[PET-OMat-S (machine-learned potential)] Nb2MoSe6 (P-1), neutral Nb interstitial (Nb_i), 36-atom supercell, referenced to the pure elements (remark: doubtful: it includes the strain energy of another functional's geometry): formation energy = 0.6 eV
[r²SCAN] BaGa (I4/mmm), neutral Ba vacancy defect (VBa) (12-fold site), 64-site supercell, μ_Ba at the Ba-rich limit: formation energy = 1.7 eV
[r²SCAN+D3(BJ)] K3NaP2O6F2 (P-3m1), neutral P interstitial (P_i), 42-atom supercell, referenced to the pure elements: formation energy = 4.7 eV
[HSE06] CsRbHgF6 (P3m1), neutral Li interstitial (Li_i), 27-atom supercell, referenced to the pure elements (remark: doubtful: it includes the strain energy of another functional's geometry): formation energy = -5.7 eV
[r²SCAN] CaPt2O4 (P4_2/mmc), neutral Pt-on-Ca antisite (PtCa), 28-atom supercell, referenced to the pure elements: formation energy = 7.6 eV
[PBEsol] In2Ga3As4Sb (I-4m2), neutral Sb-on-Ga antisite (site 2 of 2), 30-atom cell, from the pure elements: formation energy = 2.0 eV
[MACE-MPA-0 (machine-learned potential)] HfPtSi (P2_1/m), neutral Pt vacancy defect (VPt) (next to 6 Hf, 2 Pt and 4 Si), 36-atom supercell, referenced to the pure elements: formation energy = 2.7 eV
[r²SCAN+D3(BJ)-ATM] Pt3Ag3Te8 (R-3m), neutral Pt interstitial (Pt_i), 28-atom supercell, referenced to the pure elements: formation energy = -0.3 eV